Q: What does r2SCAN meta-GGA give for Ir<sub>6</sub>PbGe (No. 187) (remark: doubtful: it includes the strain energy of another functional's geometry)?
A: The formation energy is 0.31 eV/atom.